Computed values

Task: estimate the MACE-MPA-0 (machine-learned potential) result for Zn6SiGe2O12 (space group P1, triclinic).
Answer: shear modulus (Hill average) 30.28 GPa, Young's modulus (Hill average) 83.02 GPa, highest zone-centre vibration of the computed cell 870.8 cm⁻¹, energy of mixing from Zn2SiO4 and Zn2GeO4 in the R-3 structure 2.317 meV/atom, Poisson's ratio (Hill average) 0.371 and longitudinal speed of sound in a polycrystal 5.794 km/s

Task: estimate the r2SCAN-L result for a K dopant on an Y site in tetragonal yttrium disilicide (dopant: K, 10%).
Answer: density of states within about 0.4 eV of the Fermi level 0.448 states/eV per atom

Q: What does DFT-r2SCAN give for a (0001) film of Ba2NiF6 (about 9 Å thick (on the ordered crystal's own axes), with Ca for the outermost Ba)?
A: The net magnetic moment is 0.22 μB/atom.

Task: estimate the DFT-PBEsol result for the neutral La self-interstitial in LaInF6 (space group Fm-3m, cubic) (supercell size: 32 atoms) (remark: doubtful: the moment doesn't fit the electron count, so bands are partly filled on this k-mesh).
Answer: calculated widest gap near the Fermi level 4.832 eV and calculated gap between filled and empty levels 0.000 eV

Task: estimate the SevenNet-l3i5 (machine-learned potential) result for a (110)-oriented Nb5W4 surface (space group I4/mmm, tetragonal) (slab thickness = 13.7 Å).
Answer: surface energy 2.45 J/m2

Q: What does DFT-r2SCAN give for an Al dopant on a Ni site in Ni3In2Se2 (space group R-3m, rhombohedral) (1 of 12 replaced)?
A: The density of states within about 0.4 eV of the Fermi level is 0.427 states/eV per atom.

Q: What does DFT-HSE06 give for the (010) surface of LaPdAuSn2 (space group P21/m) (6.9 Å film) (remark: doubtful)?
A: The density of states within about 0.2 eV of the Fermi level is 0.423 states/eV per atom.

Q: What does mBEEF give for Mg3Pd2Ag3 (space group P-62m, hexagonal) (remark: doubtful: it includes the strain energy of another functional's geometry)?
A: The formation energy is -0.45 eV/atom.

Task: estimate the PET-MAD-S 1.6 (machine-learned potential) result for the (100) surface of Sr2CdSb2 (space group Cmc21) (7.1 Å film).
Answer: surface energy 0.80 J/m2

Task: estimate the PET-MAD-S 1.6 (machine-learned potential) result for ThBrCl (space group P21/m) (remark: doubtful: it includes the strain energy of another functional's geometry).
Answer: formation energy -1.98 eV/atom

Task: estimate the r2SCAN+SOC result for a (110)-oriented Lu5Ir2 surface (space group C2/c, monoclinic) (slab thickness = 11.6 Å).
Answer: work function 3.20 eV

Q: What does DFT-r2SCAN give for an Au dopant on a Pt site (site 4 of 4) in VPt9Pd2 (space group P4/mmm, tetragonal) (1 of 36 replaced) (remark: doubtful)?
A: The net spin moment of the cell is 3.004 μB.